Computed values

OH⁻-mediated Si–O bond scission in the SiO<sub>2</sub> model cluster Si(OH)<sub>3</sub>-OSi(OH)F<sub>2</sub> in water, 3 additional explicit water molecules, 1 M etchant, associative mechanism; ωB97M-V/SMD//B3LYP-D4 (remark: this method missed its lab check); ΔG(separated reactants → reactant complex) at 25 °C -51.2 kJ/mol; relative Gibbs free energy of TS1 (Si-O bond forming and 2 H transfers, 25 °C, separated reactants set to zero) 18.5 kJ/mol; free energy of the adduct intermediate relative to the isolated reactants at 25 °C -24.2 kJ/mol; ΔG(isolated reactants → transition state 2) for cleavage of the Si–O bond at 25 °C -3.2 kJ/mol; G(product complex) − G(separated reactants) at 25 °C -42.2 kJ/mol
F⁻ attack on Si(OH)F<sub>2</sub>-CH<sub>2</sub>SiH<sub>3</sub> (a cluster representing SiC or SiCO) with Si–C cleavage in water, 3 additional explicit water molecules, 1 M etchant, associative mechanism; LC-ωPBE-D3(BJ)/SMD//B3LYP-D4 (remark: this method missed its lab check); ΔG(separated reactants → reactant complex) at 25 °C 15.5 kJ/mol; Gibbs free energy of the first transition state (Si-F bond formation) relative to the separated reactants at 25 °C 30.6 kJ/mol; free energy of the adduct intermediate relative to the isolated reactants at 25 °C 9.2 kJ/mol; Gibbs energy of the second transition state relative to the separated reactants (Si-O forms, Si-C breaks and H transfer, 25 °C) 147.1 kJ/mol; G(product complex) − G(separated reactants) at 25 °C -77.3 kJ/mol